hybrid DFT (HSE06) gives Rh3In (#221) (on the lattice of Pt3In) a lowest optical phonon frequency at Γ (imaginary shown as negative) of 109.2 1/cm.